Nb₂CuCS₂ (P3m1), neutral copper on the sulfur site (6-fold site), 24-atom supercell, elemental reference states by PBEsol -> formation energy 2.76 eV
V₅Al₃ (I4/mmm), (100) facet, 3.7 Å thin film by r2SCAN -> density of states within about 0.2 eV of the Fermi level 1.143 states/eV per atom
RbLiRhF₆ (P312) by r2SCAN (remark: doubtful) -> hole mass (harmonic mean over directions) 7.444 m_e
LiTl₂SbCl₆ (C2/m), germanium substitutional on antimony, on 1 of 4 sublattice sites by r2SCAN -> calculated widest gap near the Fermi level 2.237 eV, calculated gap between filled and empty levels 0.389 eV
VCdI4 (C2/m), sheet, 2 layers by v2-sregTM -> largest spin moment on one atom 2.592 μB
Sc₆As₂S (C2/m), (010) facet, 5.6 Å thin film by r2SCAN -> surface energy 1.45 J/m2
TlCoCl₃ (P6₃/mmc), neutral thallium on the cobalt site, 30-atom simulation cell by HSE06 -> calculated gap between filled and empty levels 0.025 eV, net spin moment of the cell 14 μB, largest spin moment on one atom 2.647 μB
BeZn2Te3, (100) film, about 8 Å thick ({110} on the underlying cubic axes), with S for the outermost Te by PBEsol+D3 -> electron affinity 4.05 eV